cubic Al₄As₃P in Pm3̄m, No. 221 by DFT-LDA -> bulk elastic modulus 94 GPa
VPt₃S₄Se₄, Fe_Pt (next to 3 S and 3 Se) in a sheet, 1/9 substitution by GGA-PBEsol (remark: doubtful: the cell isn't fully relaxed) -> calculated occupied-unoccupied gap 0.025 eV
α-Zn₃V₂O₈, Re_V, 1/4 substitution by HSE (remark: doubtful: it includes the strain energy of another functional's geometry) -> ΔE_sub 4.98 eV
trigonal BaLaAu₂Sn₂ in P3̄m1, No. 164, (112̄0) surface plane, 4.8 Å slab by vdW-DF-C09 -> electronic DOS in a window of about ±0.2 eV centered on the Fermi energy 0.823 states/eV per atom
triclinic In₃GaPAs₃ in P1, No. 1, C_As (next to 4 In), 1/12 substitution by HSE -> calculated largest gap near E_F 0.701 eV, calculated occupied-unoccupied gap 0.000 eV
hexagonal Ti₂Nb₃CN₄ in P6̄m2, No. 187, neutral Cᵢ, simulation box of 40 atoms by BLYP -> electronic DOS in a window of about ±0.4 eV centered on the Fermi energy 0.424 states/eV per atom
orthorhombic SnPtO₄ in Cmmm, No. 65, (100) surface plane, 16.3 Å slab by HSEsol -> calculated energy gap 1.08 eV
In6AlSb7 in Cm, Pb substituting for In (site 4 of 6), 1 in 18 by GGA-PBEsol -> ΔE_sub 0.91 eV